Computed values

## reaction CH2FCH2(g) + e⁻ → CH2F⁺(g) + CH2⁻(g) + e⁻, parent molecule: 2-fluoroethyl radical
B2GP-PLYP-D3(BJ)//ωB97X-D3(BJ) results
remark: not checked against measurements
minimum energy thermochemically required for the reaction at 0 K: 12.68 eV

## electron-attachment-induced fragmentation of vapor-phase SiCl2BrI into SiCl2I⁻ and neutral Br
CCSD(T)//ωB97X-D3(BJ) results
remark: not checked against measurements
minimum energy thermochemically required for the reaction at 0 K: 0.72 eV

## the gas-phase dissociative electron attachment e⁻ + NbOCl3 → NbCl3 + O⁻
PBE0-D3(BJ)//ωB97X-D3(BJ) results
remark: not checked against measurements
minimum energy thermochemically required for the reaction at 0 K: 5.92 eV

## the gas-phase ion-pair formation e⁻ + RuF2(NH2) → RuF(NH2)⁺ + F⁻ + e⁻
B2GP-PLYP-D3(BJ)//ωB97X-D3(BJ) results
remark: not checked against measurements; a ground state's spin is unsure; spin-contaminated
minimum energy thermochemically required for the reaction at 0 K: 9.45 eV